| compound | system | theory | remark | log10 of the net rate per site in s⁻¹, ignoring competing reactions (150 °C) | log10 of the net rate per site in s⁻¹, ignoring competing reactions (250 °C) | log10 of the net rate per site in s⁻¹, ignoring competing reactions (350 °C) |
|---|---|---|---|---|---|---|
| amorphous HfO2 surface bearing 6.7 OH groups per nm² | reaction Hf(NMe2)4 → HfC8H24N4(H)* (in which the surface's O-H bond parts, with what it took from the surface in brackets; Hf(NMe2)4 = tetrakis(dimethylamido)hafnium) at a full inhibitor layer of (dimethylamino)dimethyl(3,3,3-trifluoropropyl)silane (bound by SiMe2(C2H4CF3)(NMe2) + H* → SiC5H10F3* + C2H7N; 1.7 per nm²), less one molecule per cell,, in-plane cell area 1.19 nm², pressure of the gas 10 Pa | transition-state theory on ωB97M-V//r2SCAN+rVV10 | not checked against measurements; a product has no bond to the surface, and might desorb; one patch of a glass that a learned potential made; the product can fall back, so it assumes a further step that takes 1 s; with estimated vibrations | -8.6 | -10.4 | -12.1 |